Simulation summary

According to GGA-PBEsol, ordered Cd0.75Zn0.25S [P-43m] (under biaxial strain of +1% in the (001) plane) has a lowest optical phonon at the zone centre (negative if imaginary) of 53.77 cm⁻¹.